First-principles data

1. tetragonal BaTiO3 (P4mm), antimony dopant on a barium site (Sb_Ba), μ_i = μ_i(pure element) for every species: rev-vdW-DF2 with HSE06 band edges (remark: the perfect host is probably unstable at 0 K; not checked against measurements) formation energy with Fermi level in mid gap 3.92 eV, most stable charge with Fermi level in mid gap 1 e